First-principles data

crystal  space group  case  method  result
CoO2H  R-3m  -  r2SCAN+U  Co 3d PDOS per atom integrated over occupied states 7.2; occupied Co 3d band centre relative to the VBM -2.08 eV; O 2p PDOS per atom integrated over occupied states 5.0; occupied O 2p band centre relative to the VBM -3.82 eV; H 1s PDOS per atom integrated over occupied states 0.3; occupied H 1s band centre relative to the VBM -7.19 eV
Fe5CoIr6  C2/m  193Ir Mössbauer spectrum  r2SCAN  average Mössbauer isomer shift (IS) referenced to iridium metal 0.48 mm/s
K2Pd2Tl  R-3m, #166  -  r2SCAN+rVV10  K 3p PDOS per atom integrated over occupied states 6.0; occupied K 3p band center relative to the Fermi level -15.56 eV; Pd 4d PDOS per atom integrated over occupied states 9.4; occupied Pd 4d band center relative to the Fermi level -2.55 eV; Tl 6s PDOS per atom integrated over occupied states 1.5; occupied Tl 6s band center relative to the Fermi level -7.13 eV
HfCuZnSn  Pmmm  -  r2SCAN  nearest-neighbour bond length d(Cu–Sn) 2.88 angstrom; nearest-neighbour bond length d(Hf–Zn) 2.88 angstrom
GdScV2O8  I-4m2, #119  -  r2SCAN  V/N 12.7 A^3/atom
TbTmCu2O2Se2  P4mm, #99  -  r2SCAN  effective hole mass parallel to the ab plane 0.60 m_0; effective hole mass along the crystallographic c axis 2.9 m_0
nitrogen sesquioxide (N2O3)  P2_12_12_1, #19  -  HSE06  theoretical band gap 2.74 eV
CoAuS2  P6_3/mmc, #194  -  r2SCAN shifted to the HSE06 gap  n(0) 3.29; high-frequency dielectric constant 10.8; refractive index at 589 nm 3.85; birefringence in the long-wavelength limit 0.126; birefringence at 589 nm 0.249; direct optical absorption onset E_onset at 1 μm⁻¹ 2.36 eV
Rb2Ge4O7  P-3m1, #164  -  r2SCAN  average electron effective mass 0.84 m_0
YI3  R-3  -  HSE06  theoretical Eg (direct) 3.92 eV; theoretical energy gap including spin-orbit interaction 3.32 eV; theoretical spin-orbit-corrected direct band-gap energy 3.71 eV
YAg6Zn6  Immm, #71  -  r2SCAN  yttrium electric field gradient (Vzz) -1.88 ×10²¹ V/m²; electric field gradient asymmetry η at the yttrium nucleus 0.06
Ca3Ir4Si4  Immm  -  r2SCAN  plasma frequency 3.59 eV; square root of the mean-square Fermi velocity 4.92 ×10⁵ m/s; figure of merit ρ0λ 20.5 ×10⁻¹⁶ Ω m²; ωp,min 2.32 eV; maximum plasma frequency 4.97 eV; resistivity–mean free path product along the best axis 12.4 ×10⁻¹⁶ Ω m²